First-principles data

formula & symmetry & case & method & ionization potential [eV] \\
\hline
CuTe2Cl & P2_1/c, no. 14 & ultrathin sheet, number of layers: 1 & PBE+D3(BJ) & 5.00 \\
(11-20)-oriented CdHgS2 surface & P3m1, no. 156 & film 8.3 angstroms in thickness & vdW-DF-cx & 5.97 \\
MgHgSeTe & R3m & (11-20) surface, 8.9 Å film & r²SCAN & 5.72 \\
MgSiP2 & Pna21 & (010) surface, 12.1 Å film & LDA & 5.61 \\
rhombohedral chromium(III) bromide & - & ultrathin sheet, number of layers: 1 & SCAN & 7.09 \\
(11-20)-oriented KYS2 surface & R-3m, no. 166 & film 10.1 angstroms in thickness & r²SCAN+D3(BJ) & 4.65 \\
hafnium nitride bromide & - & ultrathin sheet & PW91 & 5.96 \\
HfO2 & Pbca & (001) surface, 15.3 Å film & HSE06@PBE & 8.42 \\